Simulation summary

| formula | space group | system | method | result |
|---|---|---|---|---|
| W2P3 | P-6m2, No. 187 | - | optPBE-vdW | frequency of the lowest Γ-point optical mode (negative values denote imaginary frequencies) 106.6 1/cm |
| TiSnF6 | Fm-3m, No. 225 | on the lattice of SnHfF6 | DFT-HSE06 | calculated minimum vertical band gap 4.910 eV |
| AlPd2Fe2 | R-3m, No. 166 | - | DFT-PBEsol | magnetization M 1.11 μB per atom |
| CaRb2Cl2Br2 | I4/mmm, No. 139 | - | r2SCAN+rVV10 | volume per atom 34.4 Å³/atom |
| Cu2LaSrP2 | P-3m1, No. 164 | - | DFT-PBEsol | density of states within about 0.2 eV of the Fermi energy 0.356 states/eV per atom; isotropic shear modulus μ (Hill approximation) 58.19 GPa; aggregate Young's modulus Y (VRH) 143.2 GPa; C11 189.9 GPa; C12 53.43 GPa; C13 47.52 GPa |
| AlGaO2 | R-3m, No. 166 | -2.4% uniaxial strain along [1-100] | AM05 | density of states within about 0.2 eV of the Fermi energy 0.019 states/eV per atom; strain energy 6.225 meV atom⁻¹; axial stress under uniaxial loading (tensile positive) -7.833 GPa |
| IrRh2Co | I-4m2, No. 119 | - | DFT (LDA) | density of states within about 0.2 eV of the Fermi energy 1.408 states/eV per atom; average Fermi velocity 3.513 10⁵ m/s; spin polarization near the Fermi level -5.62 %; maximum local spin moment 1.374 μB |
| Mg2Cd3SeTe4 | I-4m2, No. 119 | - | DFT-r2SCAN | volume per atom 33.0 Å³/atom |